First-principles data

formula; system; method; remark; shortest bond from adsorbate Cl to surface Y [Å]; shortest bond from adsorbate Si to surface O [Å]; largest change in Si-Cl bond length on adsorption [Å]; largest change in Si-Si bond length on adsorption [Å]
Si2Cl6 on C-type (bixbyite) Y2O3(111) after fluorination to 3.1 bridging F per square nanometre; non-dissociative adsorption, θ = 0.52 nm⁻²; r²SCAN+rVV10; at best metastable, as a reacted form is lower in r2SCAN+rVV10; 2.79; 1.64; 0.277; 0.092